DFT results

According to HSE06 hybrid DFT, InCrO₃ (space group Pnma) has a theoretical least direct gap of 3.32 eV.